DFT results

Compound & Space group & Case & Theory & Remark & Result \\
\hline
cubic diamond (carbon) & - & substitutional tungsten (W$_\text{C}$), N↑ − N↓ equivalent to 1 μB at q = +1 and 2 μB at q = 0 & HISS & this method missed its lab check & (+/0) charge transition level above the VBM 1.57 eV; (+/0) charge transition level below the CBM 4.45 eV \\
polar orthorhombic (Pca21) HfO2 with Sc on 12.5% of the cation sites and compensating vacancies on 3.12% of the O sites & - & (111) film at 0% biaxial strain, one quasi-random Hf28Sc4O62 cell, uniform polarization reversal with oxygen crossing the cation planes, through Pbcm & r2SCAN meta-GGA & the same calculation in r2SCAN+rVV10 missed its lab check; real films switch at far lower fields & intrinsic E$_{c}$ from the steepest slope of the path (forward) 16.3 MV/cm; homogeneous-switching coercive field from the path's steepest slope, backward 16.5 MV/cm \\
beta-silicon nitride & P6$_{3}$/m & carbon–boron defect pair (C$_\text{Si}$–B$_\text{Si}$), overall spin moment 2 μB when the defect charge is +1, 1 μB when it is 0, metastable arrangement when it is 0 & DD-r2SCAN & - & mass-weighted displacement ΔQ between charge states +1 and 0 1.42 amu^½ Å; peak atomic displacement for the +1/0 charge-state pair 0.20 Å \\
bare (110) face of In$_{0.5}$Ga$_{0.5}$As & - & surface Ga atom (bonded to 3 As, and to N of the adsorbate; 0.6 Å below the adsorbate-free surface's top heavy atom) beside intact adsorbed aniline, surface coverage 0.69 nm⁻² & HSE06 ΔSCF on r2SCAN+rVV10 geometries & its lab check passed, but had no case like this; the alloy is an ordered stand-in & binding energy offset of the gallium 2p3/2 photoemission peak from the substrate's own peak 0.09 eV \\
zinc-blende gallium arsenide & - & oxygen–gallium defect pair (O$_\text{As}$–Ga$_\text{As}$), charge -1, atom: Ga with 4 Ga at 2.34 to 2.41 Å, part of the defect & HSE06 ΔSCF on r2SCAN geometries & such values missed their lab check, which had only other elements; one k-point can split like atoms by about 0.3 eV & Ga 2p core-level shift relative to the perfect crystal -1.89 eV \\
bare tetragonal SrTiO3(001), TiO2-ended & - & ordered monolayer of the carboxylic acid C19H38O2 (R-COOH → RCOO* + H*, R = octadecyl, H* on a surface anion), 3.3 molecules per nm², 1 per cell & rev-vdW-DF2 & this kind of calculation missed its lab check; such tilts were far too large & chain tilt angle from the surface normal 55 deg \\
clean (110) surface of InP & - & reaction Sb (adatom) + P (top layer) → Sb (top layer) + P (adatom) (an adatom's exchange into the top layer), surface supercell of 1.47 nm² & HSE06-D3(BJ)//r2SCAN+rVV10 & not checked against measurements & activation energy barrier (E$_{a}$) 1.03 eV; ΔE‡_rev (referenced to an intermediate) 0.50 eV \\
α-quartz SiO2 & P3221 & interstitial Ir, charge 0, spin 1/2, about C1 symmetry, nucleus: Si with 4 O at 1.61 to 1.63 Å, 2.67 Å from the atom with the most spin & r2SCAN on HSE06 geometries & the isotropic part lacks core polarization & isotropic ²⁹Si hyperfine parameter A$_{iso}$ -3.82 MHz; ²⁹Si anisotropic hyperfine parameter b (with A∥ = a + 2b) -0.62 MHz \\
rock-salt magnesium oxide & - & scandium–boron defect pair (Sc$_\text{Mg}$–B$_\text{Mg}$), in the q = 0 charge state & r2SCAN meta-GGA & such values missed their lab check, which had only other elements & initial-state ΔBE(Mg 2p) vs. defect-free crystal (single atom at r = 2.3 Å from defect center) 0.43 eV; initial-state ΔBE(Mg 2p) vs. defect-free crystal (single atom at r = 2.4 Å from defect center) 0.43 eV; initial-state ΔBE(Mg 2p) vs. defect-free crystal (single atom at r = 3.1 Å from defect center) -0.01 eV; initial-state ΔBE(Mg 2p) vs. defect-free crystal (single atom at r = 3.5 Å from defect center) -0.57 eV; initial-state ΔBE(Mg 2p) vs. defect-free crystal (single atom at r = 3.6 Å from defect center) 0.11 eV; initial-state ΔE$_{B}$(Mg 2p), defective minus perfect crystal, for a single atom 3.7 Å from the defect centre (lower signed value of 2 site types there) -0.57 eV \\
acetic acid adsorbed on GaN(0001), with H on three in four of the top Ga atoms & - & coverage 0.95 per nm², reacted: C2H5O2 (with H from the surface, on Ga) & ωB97M-V//r2SCAN+rVV10 & not checked against measurements; the slab has an unscreened polarization field; other products may be lower & E$_{ads}$ for reactive adsorption from the gas phase (negative if exothermic) -1.97 eV \\
Ag atom dissolved interstitially in amorphous In$_{2}$O$_{3}$ & - & q = +2 e, averaged over the simulation cells & DD-PBE0 on r2SCAN geometries & not checked against measurements; a learned potential made the glass; charge or spin leaves the guest in some cells & effective migration barrier over 10 Å, measured from the lowest site 2.52 eV \\
antipolar o-HfO$_{2}$ (Pbca) with 6.25% La cation substitution compensated by 1.56% vacancies on the O sublattice & - & epitaxial constraint: polar phase (001), biaxial strain +2%, orientation of lowest energy for this phase, 1 SQS, Hf$_{30}$La$_{2}$O$_{63}$ & DFT-LDA & not checked against measurements & shortest pseudocubic lattice parameter 4.903 Å; b$_{pc}$ (a$_{pc}$ ≤ b$_{pc}$ ≤ c$_{pc}$) 5.103 Å; longest pseudocubic lattice parameter 5.315 Å \\
hydroxylated monoclinic HfO2(001), with 7.6 bridging OH per nm² & - & surface Hf atom (bonded to 6 O, and to F of the adsorbate; 1.1 Å below the adsorbate-free surface's top heavy atom) beside intact adsorbed XeF2, coverage 0.95 per nm² & PBEsol ΔSCF on r2SCAN+rVV10 geometries & its lab check passed, but had no case like this; at best metastable, as a reacted form is lower; less sure for a transition metal in a compound & binding energy offset of the hafnium 4f7/2 photoemission peak from the substrate's own peak 0.05 eV \\
4H-silicon carbide & - & titanium–magnesium defect pair (Ti$_\text{Si}$–Mg$_\text{Si}$), on two quasi-cubic Si lattice sites, total spin moment 1 μB in the -1 charge state and 0 μB in the -2 charge state & DD-r2SCAN & such values missed their lab check & E$_{em}$^vert (e⁻ capture, initial q = -1) 1.81 eV; vertical defect-to-conduction-band transition energy, initial charge -2 2.59 eV; vertical emission energy for radiative capture of a hole by the defect in charge state -2 0.91 eV; optical ionization energy (vertical) for hole detrapping from charge -1 1.69 eV \\
Cu2O & Pn-3m & Cl on O's site, net spin 0 μB at charge +1 and 1 μB at charge 0 & HSE06 hybrid DFT & it has rearranged away from the named sites; one charge is never the lowest (negative U); one vibration describes it poorly; such values missed their lab check & mean number of phonons emitted (Huang–Rhys factor) on relaxing in charge state +1 from the charge 0 geometry 61; ħΩ (charge +1, +1/0 configuration coordinate) 15 meV; ħΩ (charge 0, +1/0 configuration coordinate) 17 meV; luminescence band width at 0 K for capture of a hole by the defect with charge 0 0.15 eV \\
splitting of the germanium model compound GeH(OH)$_{2}$-GeH$_{3}$ at the Ge-Ge bond by the NH$_{2}$O⁻ anion in water & - & with 3 extra explicit water molecules and 1 M etchant, via an associative route & ωB97M-V/C-PCM//B3LYP-D4 & this method missed its lab check; ωB97M-V's barriers for Ge and SiGe are far above those from measured etch rates & maximum Gibbs energy rise from the reactants or any minimum to a later transition state at 25 °C 61.9 kJ/mol; log10 k (Eyring, per bond, k in s⁻¹, 25 °C, 1 M etchant) 2.0 \\